compound & symmetry & theory & result \\
\hline
UInTl2S4 & P2/m, monoclinic & r2SCAN+rVV10 & Tl 6s orbital occupancy per atom 1.9; E_F-referenced center of mass of the occupied Tl 6s partial DOS -5.68 eV; Tl 6p orbital occupancy per atom 0.9; In 5s orbital occupancy per atom 1.0; E_F-referenced center of mass of the occupied In 5s partial DOS -6.60 eV; In 5p orbital occupancy per atom 1.4 \\
double perovskite ScCa2SbO6 & - & DFT-r2SCAN & m_e* at 4° from the ab-plane normal 0.66 mₑ; electron mass parallel to the b-axis 0.79 mₑ; electron mass 4° off the a-axis 1.0 mₑ \\
RuCoMnNb & F-43m, cubic & DFT-r2SCAN & interband part of Im ε(ω) at a photon energy of 0.5 eV 76; interband part of Im ε(ω) at a photon energy of 0.75 eV 39; interband part of Im ε(ω) at a photon energy of 1 eV 34; interband part of Im ε(ω) at a photon energy of 1.25 eV 25; interband part of Im ε(ω) at a photon energy of 1.5 eV 25; interband part of Im ε(ω) at a photon energy of 2 eV 29 \\
CdAg3F6 & P2_1/c, monoclinic & DFT-r2SCAN & largest local spin moment inside an integration sphere 0.51 Bohr magnetons; energy change from the most favourable altermagnetic order to the most favourable competing order -5.0 meV per magnetic atom \\
Co4MoTa & F-43m, cubic & DFT-r2SCAN & density of states at the Fermi level with spin-orbit coupling 0.73 per eV per atom \\
Aurivillius-phase Nb2Bi2SrO9 & Cmc2_1, orthorhombic & DFT-r2SCAN & C11 119 GPa; C12 49.8 GPa; C13 29.7 GPa; C22 187 GPa; C23 19.3 GPa; C33 153 GPa \\
InPtBa2O6 & R-3m, rhombohedral & DFT-r2SCAN & ⟨V_Bader⟩(Ba) 23.2 Å³; ⟨V_Bader⟩(Pt) 11.4 Å³; ⟨V_Bader⟩(In) 10.8 Å³; ⟨V_Bader⟩(O) 13.2 Å³ \\
ZnPtNi2Sc4 & R-3m, rhombohedral & DFT-r2SCAN & mean atoms-in-molecules (AIM) charge on Sc 1.54 e; mean atoms-in-molecules (AIM) charge on Ni -1.35 e; mean atoms-in-molecules (AIM) charge on Pt -2.25 e; mean atoms-in-molecules (AIM) charge on Zn -1.21 e \\
CoRu4Ir & Amm2 & DFT-r2SCAN & absolute value of the spin moment μ_S at the Co site (SOC included) 1.73 Bohr magnetons \\
NbCoBa4O8 & Cmmm, orthorhombic & r2SCAN+U & magnetic moment per atom 0.00 μ_B/atom \\
K2Ni3Se4 & Fddd & DFT-HSE06 & theoretical lowest direct bandgap 1.89 eV; bandgap calculated with spin–orbit coupling (SOC) 1.67 eV \\
Pt2Ir3Rh2 & Cmmm, orthorhombic & DFT-r2SCAN & average imaginary part of the interband relative permittivity (800–2500 nm) 106 \\
ZrPuF7 & P2_1, monoclinic & r2SCAN+U & mean atoms-in-molecules (AIM) charge on Pu 2.42 e; mean atoms-in-molecules (AIM) charge on Zr 2.90 e; mean atoms-in-molecules (AIM) charge on F -0.76 e \\
Y2RhPt & Fm-3m & DFT-r2SCAN & interband part of Im ε(ω) at a photon energy of 3 eV 7.0; interband part of Im ε(ω) at a photon energy of 5 eV 10 \\
RuCuLaBaO6 & P1, triclinic & DFT-HSE06 & theoretical lowest direct bandgap 2.56 eV \\
CoCu & P3m1 & DFT-r2SCAN & DOS at E_F 0.51 per eV per atom \\